an isolated neutral Ar–Ba atom pair (vs. E_cm, classical scattering on the repulsive part of V(r), lowest state found) was studied in scalar-relativistic r2SCAN (remark: not checked against measurements), where its momentum-transfer cross section (at 100 eV) equals 5.16 Å², its momentum-transfer cross section (at 300 eV) equals 2.98 Å², its momentum-transfer cross section (at 1000 eV) equals 1.44 Å² and its momentum-transfer cross section (at 3000 eV) equals 0.702 Å².
an isolated neutral C–Xe atom pair (vs. E_cm, classical scattering on the repulsive part of V(r), lowest state found) was studied in scalar-relativistic r2SCAN (remark: not checked against measurements), where its momentum-transfer cross section (at 100 eV) equals 3.19 Å², its momentum-transfer cross section (at 300 eV) equals 1.76 Å², its momentum-transfer cross section (at 1000 eV) equals 0.812 Å² and its momentum-transfer cross section (at 3000 eV) equals 0.349 Å².
Within scalar-relativistic CCSD(T), an isolated neutral Br–Sn atom pair (vs. E_cm, classical scattering on the repulsive part of V(r), lowest state found) (remark: not checked against measurements) is found to have a momentum-transfer cross section (at 100 eV) of 4.99 Å², a momentum-transfer cross section (at 300 eV) of 3.13 Å², a momentum-transfer cross section (at 1000 eV) of 1.76 Å² and a momentum-transfer cross section (at 3000 eV) of 0.914 Å².
Within scalar-relativistic LDA, an isolated pair of neutral Os and Pt atoms (lowest electronic state found, classical scattering by the repulsive part of the potential, by centre-of-mass energy) (remark: not checked against measurements) is found to have a momentum-transfer cross section (at 100 eV) of 5.24 Å², a momentum-transfer cross section (at 300 eV) of 3.64 Å², a momentum-transfer cross section (at 1000 eV) of 2.23 Å² and a momentum-transfer cross section (at 3000 eV) of 1.31 Å².